Calculated properties

At the DD-RSH-CAM level, Ba on Si's site in HfSiO4 (I41/amd) shows a max. stable charge state q of 3 e and a minimum stable charge q_min of -2 e.

At the PBEsol (partly with r2SCAN force constants) + T-matrix and Boltzmann transport level, Gd on Ga's site in beta-Ga2O3 (C2/m) (octahedral Ga site, neutral, 1e20 defects/cm³, averaged over directions) (remark: the same calculation in r2SCAN missed its lab check; probably a little high, from the phonon mesh) shows a relative decrease in lattice thermal conductivity κ_L at 300 K of 28 % and a 300 K thermal resistivity rise due to defects of 23 m K/kW.

According to PBEsol on r2SCAN geometries, migration of the Ir interstitial in HfB₂ (hafnium boride) (P6/mmm) (remark: not checked against measurements) has an in-plane migration barrier, (001) plane of 3.88 eV, an upper bound on the 3D migration barrier of 4.49 eV, an energy cost of the true interstitial over the most stable form, where it replaces a host atom on its site of 3.57 eV and a migration barrier for purely interstitial diffusion, without occupying a host lattice site of 0.32 eV.

According to optB88-vdW on rev-vdW-DF2 geometries, an ordered monolayer of the alkyne C8H6 (R-C≡CH → RCC* + ½ H2, R = phenyl) on bare (100)-oriented copper surface (4.51 molecules per nm², 2 per cell) (remark: this kind of calculation missed its lab check; such changes were mostly too negative; noisy by about 0.05 eV) has a work function shift ΔΦ on coating of -1.57 eV.

According to RPBE//r2SCAN+rVV10, the reaction O-Fe(acac)2* + H2O → O-Fe(OH)(acac)* + Hacac (co-reactant's ligand exchange; following O-H* + Fe(acac)3 → O-Fe(acac)2* + Hacac; the grafted Fe is bonded to one O of the surface) on hydroxylated (101) surface of α-cristobalite SiO₂, 4.9 OH nm⁻², all single silanols (1.63 nm² cell) (remark: not checked against measurements) has an adsorption energy before reaction (negative if bound) of -0.35 eV, an E(separated products) − E(separated reactants) of -0.02 eV, a pre-desorption reaction energy, from separated reactants to adsorbed products of 0.20 eV and a desorption energy of the gaseous product of -0.21 eV.

At the r2SCAN+rVV10 on rescaled rev-vdW-DF2 geometries level, a layer of atomic F on the stepped Ir(211) surface (9.6 F atoms/nm²) (remark: the same calculation in rev-vdW-DF2 missed its lab check on pure metals) shows an average adsorption energy per F atom relative to HF(g) − ½ H₂(g), negative if exothermic of -0.08 eV.

At the GGA-PBEsol level, wurtzite Al0.75Sc0.25N with Ca on 4.17% of the cation sites and Hf on 4.17% of the cation sites (stress-free, one quasi-random Al32Sc12Hf2Ca2N48 cell, lowest unconstrained path found for polarization reversal in 48 formula units) (remark: not checked against measurements) shows a polarization reversal barrier of 59.1 meV per formula unit.

According to HISS, the Ge–Se complex (Ge_Si–Se_Si) in Si (net spin 1 μB at charge +1 and 0 μB at charge 0) (remark: such values missed their lab check) has a 0 K emission peak width (FWHM) for capture of a CBM electron by the +1 charge state of 0.06 eV and a 0 K emission peak width (FWHM) for capture of a VBM hole by the 0 charge state of 0.06 eV.

According to G0W0@ωB97X-D3(BJ)//ωB97X-D3(BJ), gaseous SnCl3Br (name: bromotrichlorotin) (remark: not checked against measurements) has a binding energy of occupied level 2, counted from the highest, with levels of like energy grouped of 12.4 eV, a binding energy of occupied level 3, counted from the highest, with levels of like energy grouped of 12.8 eV, a binding energy of occupied level 4, counted from the highest, with levels of like energy grouped of 14.0 eV, a binding energy of occupied level 5, counted from the highest, with levels of like energy grouped of 14.3 eV, a binding energy of occupied level 6, counted from the highest, with levels of like energy grouped of 17.5 eV and a binding energy of occupied level 7, counted from the highest, with levels of like energy grouped of 24.9 eV.

At the harmonic transition-state theory on RPBE//rev-vdW-DF2 level, the reaction Mo(PhMe)2* → Mo(cyclo[C(CH2)CHCHCHCHCH])(PhMe)* + H* on Mo(110) precovered with 9.1 O per nm² (1.75 nm² cell) (remark: the barrier may be too high, as the path starts above the reactants' lowest state; the layer rearranges into a higher form than its reference, and a lower one may exist; any barrier to entering the layer is left out) shows a base-10 logarithm of the reaction probability per incident gas molecule at 300 °C, if not blocked by the layer of -22.1.

At the HSE06 on r2SCAN geometries level, an O atom (bonded to 2 In and 1 Ga at 1.81 to 2.10 Å) in a-InGaO (In:Ga = 1:2) (defect-free, quenched sample 8) (remark: such values missed their lab check; a learned potential made the glass) shows a ¹⁷O quadrupole coupling constant (C_Q) of 5.19 MHz.

According to PBEsol ΔSCF on r2SCAN+rVV10 geometries, a C atom (bonded to O and 2 C, and to Pd of the surface; C-O 1.34 Å, C-C 1.43 to 1.49 Å, C-surface Pd 2.23 Å) of intact adsorbed acetylacetone (enol) on bare (111)-oriented palladium surface (coverage 0.95 per nm²) (remark: its lab check passed, but had no case like this) has a C 1s BE (vs. E_F, one-point calibration to experiment) of 285.88 eV.

According to ωB97M-V/C-PCM//B3LYP-D4, the aqueous cleavage of the Sn-O bond of SnF3-OSn(OH)3 (a cluster model of SnO2) by HF (3 further explicit waters, etchant at 1 mol/L, a path on which the metal first binds the new group) (remark: this method missed its lab check; the metal has fewer neighbors than in many solids, so may react far more easily than its film; the metal may hold too few waters; ωB97M-V's barriers on metals are below measured ones; forms with a further bridge, which can be much lower, were left out) has an activation free energy at 25 °C (largest rise from the reactants or any earlier minimum) of 74.1 kJ mol⁻¹ and a lg(k/s⁻¹) per bond from Eyring theory at 25 °C and c(etchant) = 1 mol/L of -0.2.

At the HSE level, La-site Fe (Fe_La) in A-La₂O₃ (charge +1, spin 3, about Cs symmetry, nucleus: Fe with 4 O at 1.90 to 1.92 Å, part of the defect and with the most spin) (remark: transition-metal guests' couplings missed their lab check; the orbital term is left out, and may be large) shows a ⁵⁷Fe hyperfine principal value of smallest magnitude of -13.8 MHz, a ⁵⁷Fe principal HFCC (middle of the three by magnitude) of -13.8 MHz, a principal ⁵⁷Fe hyperfine coupling constant of largest magnitude of -13.9 MHz and a ⁵⁷Fe Fermi contact hyperfine term due to core spin polarization of -23.5 MHz.

According to r²SCAN, the Ge–Si complex (Ge_Y–Si_Y) in cubic O₃Y₂ (Ia3̄) (charge +2, C1 symmetry, local vibrational mode: the 3rd highest of 4 found about its light atoms) has a proportion of the vibrational mode's kinetic energy localised on the silicon of the defect of 0.41, a fractional contribution to the mode's kinetic energy from the largest contributor of 3 oxygen atoms 1.69 Å from the defect's silicon of 0.29, a proportion of the vibrational mode's kinetic energy carried by an O neighbour 1.69 Å away from the Si of the defect (2nd greatest share of 3 such neighbours) of 0.12, a fractional contribution to the mode's kinetic energy from the 3rd largest contributor of 3 oxygen atoms 1.69 Å from the defect's silicon of 0.08 and an angle between ⟨100⟩ and the displacement of the defect Si atom of 17 degrees.

At the r²SCAN level, a Mo interstitial (Moᵢ) in alpha-Al₂O₃ (R3̄c) (net spin 1 μB at charge +5 and 2 μB at charge +4) (remark: the same atoms are lower as another defect; an unsure charge correction; one charge would lose its carrier to a band; such energies were too low in their lab check) shows an E_em for electron capture at q = +5 (vertical, if radiative) of 6.22 eV and a vertical optical ionization energy, hole to the valence band, initial charge state +5 of 0.93 eV.